Simulation summary

When the reaction Ru(C2H5)Cp(CO)2* → RuCp(CO)2* + C2H5* on Ru(0001) precovered with 3.8 NH per nm² (lateral cell area: 1.59 nm²) is calculated with harmonic transition-state theory on rev-vdW-DF2 (remark: this method missed its lab check on clean surfaces' barriers; may be too fast, as any rise to the separated fragments isn't counted), the log₁₀ of the forward rate constant kf (s⁻¹) at 200 °C is 6.5, the log₁₀ of the forward rate constant kf (s⁻¹) at 300 °C is 7.8, the log₁₀ of the forward rate constant kf (s⁻¹) at 400 °C is 8.7 and the log10 of the unblocked reaction probability per gas-surface encounter at 300 °C (no blocking by the layer) is 0.0.
We ran harmonic transition-state theory on r2SCAN+rVV10//rev-vdW-DF2 on CC(O)CO* dissociation to CC(C)O* + O* at the (111) surface of molybdenum (remark: the same calculation in rev-vdW-DF2 missed its lab check on barriers) and found that its log₁₀ of the forward rate constant kf (s⁻¹) at 200 °C is 3.7, its log₁₀ of the forward rate constant kf (s⁻¹) at 300 °C is 5.4, its log₁₀ of the forward rate constant kf (s⁻¹) at 400 °C is 6.6 and its base-10 logarithm of the per-site reverse rate constant in s⁻¹ at 300 °C and unit coverages is -2.9.